First-principles data

Crystal	Space group	Functional	Result	measured
ZnCd2F2Br4	No. 139	GGA-PBEsol	density 4.074 g/cm³; mean distance to the nearest neighbour 2.325 Å; lattice constant a 7.870 Å; lattice constant c 8.526 Å; mean distance from Cd to its 2 nearest neighbours 2.131 Å; mean distance from Zn to its 2 nearest neighbours 2.479 Å	-
Li2AgAu5	No. 21	LDA	density 14.80 g/cm³; mean distance to the nearest neighbour 2.759 Å; lattice constant a 5.527 Å; lattice constant b 8.130 Å; lattice constant c 5.525 Å; mean distance from Ag to its 12 nearest neighbours 2.802 Å	-
ordered Hf0.5Zr0.5GeO4	No. 119	GGA-PBEsol	density 6.394 g/cm³; mean distance to the nearest neighbour 1.824 Å; lattice constant a 6.703 Å; lattice constant c 6.277 Å; mean distance from Ge to its 4 nearest neighbours 1.764 Å	-
NaAgSc2Te2Se2	P4/mmm	r²SCAN	density 5.480 g/cm³; mean distance to the nearest neighbour 2.856 Å; lattice constant a 5.713 Å; lattice constant c 5.887 Å; mean distance from Te to its 6 nearest neighbours 2.885 Å; mean distance from Se to its 6 nearest neighbours 2.885 Å	-
Th3FePt2Pb3	No. 174	r²SCAN	density 13.76 g/cm³; mean distance to the nearest neighbour 2.916 Å; lattice constant a 7.619 Å; lattice constant c 4.234 Å; mean distance from Pt to its 9 nearest neighbours 3.034 Å; mean distance from Fe to its 9 nearest neighbours 2.987 Å	-
Fe3NiAu4	No. 10	LDA	density 15.20 g/cm³; mean distance to the nearest neighbour 2.570 Å; lattice constant a 4.580 Å; lattice constant b 2.795 Å; lattice constant c 8.925 Å; β of the conventional cell 104.2 °	-
zinc metasilicate	No. 12	GGA-PBEsol	density 4.944 g/cm³; mean distance to the nearest neighbour 1.766 Å; lattice constant a 12.19 Å; lattice constant b 2.822 Å; lattice constant c 5.728 Å; β of the conventional cell 105.4 °	ZnSiO3 (ilmenite, R-3): density 5.253 g/cm³ (X-ray density, powder X-ray diffraction)
La3ScGe4Si4	No. 21	GGA-PBE	density 5.444 g/cm³; mean distance to the nearest neighbour 2.652 Å; lattice constant a 5.866 Å; lattice constant b 15.34 Å; lattice constant c 5.861 Å; mean distance from La to its 12 nearest neighbours 3.254 Å	-
ordered InAs0.25Sb0.75	No. 215	GGA-PBEsol	density 5.652 g/cm³; mean distance to the nearest neighbour 2.731 Å; lattice constant a 6.417 Å; mean distance from In to its 4 nearest neighbours 2.780 Å	-
YInScAlO6	R3	GGA-PBEsol	density 5.421 g/cm³; mean distance to the nearest neighbour 1.993 Å; lattice constant a 5.344 Å; lattice constant c 13.81 Å; mean distance from Y to its 6 nearest neighbours 2.293 Å; mean distance from In to its 6 nearest neighbours 2.207 Å	-
Sb8Se5STe6	P1	PBE+D3(BJ)	density 6.230 g/cm³; mean distance to the nearest neighbour 2.851 Å; lattice constant a 8.251 Å; lattice constant b 8.264 Å; lattice constant c 10.06 Å; mean distance from S to its 3 nearest neighbours 2.699 Å	-
Pb6TeS2Se3	No. 8	r²SCAN	density 7.572 g/cm³; mean distance to the nearest neighbour 2.913 Å; lattice constant a 17.25 Å; lattice constant b 4.265 Å; lattice constant c 10.70 Å; β of the conventional cell 111.3 °	-